Computed values

Crystal  Symmetry  System  Functional  Remark  Result
Li2GaMnSe4  P2/m  -  r2SCAN  -  cell volume per atom 19.1 A^3/atom
TiAg  I41/amd  -  PBEsol  -  D_calc 7.793 g/cm3; ⟨dNN⟩ 2.847 Å; cell parameter a 4.095 Å; unit-cell edge length c 7.914 Å; shortest interatomic distance involving Ag 2.847 Å
BaMnCO3F2  P63/m  no spin  LDA  doubtful: it includes the strain energy of another functional's geometry  E − EFM (FM-initialized reference) 2326 meV per Mn atom
omega-phase titanium  -  +1% axial strain along [0001] at fixed cross-section  HSE06  doubtful: the average over energy may be far from the value at the Fermi level itself, and can even change the other way  electronic density of states near the Fermi level (within about 0.2 eV) 0.481 states/eV per atom